Within a collision-limit estimate on ωB97M-V//PBE0-D3(BJ), the gas-phase reaction SiCl3 → SiCl2 + Cl (remark: not checked against measurements) is found to have an upper bound on log10(k∞/s⁻¹) at 200 °C of -12.8, an upper bound on log10(k∞/s⁻¹) at 300 °C of -7.7 and an upper bound on log10(k∞/s⁻¹) at 400 °C of -4.1.
Within PBEsol on HSE06 geometries, interstitial nitrogen (N_i) in beta-Si3N4 (charge 0, spin 1/2, about Cs symmetry, nucleus: Si with 4 N at 1.68 to 1.71 Å, 1.68 Å from the atom with the most spin) (remark: the isotropic part lacks core polarization) is found to have an isotropic hyperfine constant a(²⁹Si) of 12.6 MHz and an axial spin-dipolar term b of the ²⁹Si A-tensor (A∥ = a_iso + 2b) of -1.30 MHz.
an O vacancy near the interface of Hf0.5Zr0.5O2/SiO2 on Si(001) (1.1 Å into the amorphous Hf0.5Zr0.5O2 from interface 2, the first interface of SiO2 with Hf0.5Zr0.5O2, total charge +1, reaction: H in the O vacancy → the vacancy + H on a nearby anion) was studied in r2SCAN meta-GGA (remark: one path at one site in one model; only H's modes are counted, with one too many at the saddle; not checked against measurements), where its zero-point vibrational energy (ZPVE) correction to the forward barrier height, with H equals 0.057 eV, its zero-point vibrational energy (ZPVE) correction to the forward barrier height, deuterium case equals 0.040 eV, its ΔZPE‡_rev (H) equals -0.074 eV, its change in reverse barrier height due to zero-point energy, D case equals -0.053 eV, its ZPE correction to ΔE_rxn with ordinary hydrogen (protium) equals 0.131 eV and its ZPE correction to ΔE_rxn with D in place of H equals 0.093 eV.
Within transition-state theory with Eckart tunneling on r2SCAN-D4//ωB97X-D3(BJ), the gas-phase ligand exchange MoH2Cp2 + SiH3N(CH3)2 → MoH(N(CH3)2)Cp2 + SiH4 (remark: not checked against measurements; part of the path wasn't followed, so the barrier may be higher) is found to have a log10 k_HPL at 100 °C (k in cm³/molecule/s) of -46.7, a log10 k_HPL at 200 °C (k in cm³/molecule/s) of -40.3, a log10 k_HPL at 300 °C (k in cm³/molecule/s) of -36.1 and a log10 k_HPL at 400 °C (k in cm³/molecule/s) of -33.1.
Within r2SCAN ΔSCF on HSE06 geometries, an Al atom (bonded to 3 O at 1.83 to 1.87 Å and 1 Hf at 3.09 Å; 1.5 Å from the defect's centre; 1.1 Å into the amorphous Al2O3 from the interface) at an O vacancy (charge -2; 0.5 Å into the amorphous Al2O3 from the interface) in a stack of a-HfO2/a-Al2O3 stack (remark: atoms' shifts narrowly missed their lab check; one small model of the interface; the frozen core made Al's shifts 12% off in test molecules) is found to have an Al 2p core-level shift (CLS) referenced to the same atom in the defect-free cell of -1.45 eV.
Within HSE06 on r2SCAN geometries, an O atom (bonded to 1 In, 1 Ga and 2 Zn; to 1 In, 1 Ga and 1 Zn without the defect; 3.62 Å from the defect) at an O vacancy (charge 0; the missing O was bonded to 1 In, 1 Ga and 1 Zn; nearest metals In at 1.8 Å, Zn at 1.9 Å, Ga at 2.3 Å, In at 2.9 Å and In at 3.5 Å) in glassy InGaZnO4 (remark: such values missed their lab check; a learned potential made the glass) is found to have an oxygen-17 quadrupolar coupling C_Q of -2.51 MHz.
Within HSE06 on r2SCAN+rVV10 geometries, a bilayer of MoSSe (S-Mo-Se from the bottom) on MoSe2 in AbA BcB stacking (sites lettered from the bottom, anions in capitals, strained to a common lattice) (remark: not checked against measurements) is found to have a Γ-point valence band edge referenced to the upper vacuum level of -5.003 eV, a layer-projected weight of the valence band maximum (VBM) on layer 1 from the bottom of 56 %, a layer-projected weight of the valence band maximum (VBM) on layer 2 from the bottom of 44 %, an energy of the conduction band bottom at K with the top-side vacuum level set to zero of -3.810 eV, a contribution of layer 1 from the bottom to the conduction band minimum of 0.00 % and a contribution of layer 2 from the bottom to the conduction band minimum of 100 %.
The reaction Si-N + HF → Si-F + H-N of one molecule with one Si-N bond in SiOCN (amorphous, 11 at% H, model formula Si40O40N18C10H14) (at a representative 1.77 Å Si–N bond, attacked Si coordinated by 1 O, 2 N and 1 C, leaving N by 3 Si at 107° and 122° to the bond) was studied in r2SCAN+rVV10 (remark: this method missed its lab check on reaction energies; the glass is a bond-switching model; the molecule splits at another bond first; the attacked bond doesn't fully break), where its Gibbs free energy of reaction at 25 °C with each gas at 1 bar equals 0.76 eV, its Gibbs free energy of reaction at 400 °C with each gas at 1 bar equals 1.37 eV and its Gibbs free energy of reaction at 900 °C with each gas at 1 bar equals 2.16 eV.